DFT results

ScGaO3 (R3c, no. 161) by SevenNet-l3i5 (machine-learned potential) → mean atomic volume 11.0 Å³/atom
CoGe (cobalt monogermanide) (Pm-3m, no. 221), on the lattice of RuGe by LDA → mean magnitude of the group velocity on the Fermi surface 3.362 10⁵ m/s, max. atomic spin moment ms 0.752 μB
TiWAl2 (Pmmm, no. 47) by EAM (force field) → mean atomic volume 17.4 Å³/atom
PdFe (P4/mmm, no. 123), on the lattice of NiFe by PBEsol → average distance from each atom to its closest neighbor 2.467 Å, ⟨dNN⟩ (Pd site, 12-fold coordination) 2.478 Å
Ti4GeCSn2 (Pm, no. 6) by PBEsol → ρ 5.844 g/cm³, average distance from each atom to its closest neighbor 2.402 Å, lattice parameter a 7.215 Å, lattice parameter b 3.088 Å, lattice parameter c 7.423 Å, β angle of the conventional unit cell 118.1 deg
SrIn2Si2 (I4/mmm, no. 139) by PBE+D3(BJ) → mean density of states in a window of roughly ±0.2 eV centred on EF 0.428 states/eV per atom
Fe3Co2Pt (P4/mmm, no. 123) by PET-OMat-S (machine-learned potential) → elastic constant C44 106.2 GPa
PtCd4 (Ccce, no. 68) by PET-OMat-S (machine-learned potential) → formation energy per atom -0.12 eV/atom